Formula  Case  Theory  Remark  Ionization potential (IP) [eV]
AlBSb₂  2D form  PBEsol  -  4.87
germanium selenide  2D form, +1.5% uniaxial strain along the shortest lattice vector  HSE06  -  4.54
CdCl₆Ti  2D form  PBEsol  -  7.76
BiSbSe₄Sn  2D form  HSE03  doubtful  5.73
GeS₂Sb₂Te₂  2D form, biaxially strained in plane by -0.8%  HSE06@PBE  doubtful  6.54
GeSc2SeTe3  sheet, +1% biaxial strain in its plane  rev-vdW-DF2  doubtful  4.89
Sb2Se2Te  sheet  LDA  doubtful  5.60
Ga2TeSe  sheet, +4.5% uniaxial strain along a shortest lattice vector  PBEsol  doubtful  5.67
MoO₆W  2D form, +1.5% uniaxial strain along the shortest lattice vector  revTPSS  doubtful  8.09
lead telluride  2D form  r2SCAN  -  4.70
Al2SeS  sheet  PBE+D3(BJ)  doubtful  6.06
Pb2SSe  sheet  HSE06@PBE  doubtful  4.73
bismuth telluride  2D form  revPBE  -  5.35
GaIn₅Te₆  2D form  optB86b-vdW  -  5.51
Se₆Sn₂Zr  2D form  r2SCAN  -  6.18
InGaSe2  sheet, +1.6% uniaxial strain in its plane, at right angles to a shortest lattice vector, other dimensions held  SCAN  doubtful  6.05